Calculated properties

| Formula | Symmetry | Case | Theory | Result |
|---|---|---|---|---|
| Ca2 Ni1 Pd2 | No. 64 | - | r2SCAN with the coupling to phonons | electronic heat capacity coefficient γel (r2SCAN functional) 5.18 mJ/(mol K²) |
| I3 La4 Sn2 | No. 164 | - | r2SCAN+rVV10 | calculated band gap 0.00 eV |
| Be1 Ho5 S4 | No. 87 | - | r2SCAN | formation energy -1.83 eV/atom |
| ordered Mg0.75Hg0.25Te | No. 160 | temperature: 300 | r2SCAN+rVV10 | c-axis κ_lat at 300 K from first-principles Boltzmann transport (r²SCAN) 1.30 W/(m·K) |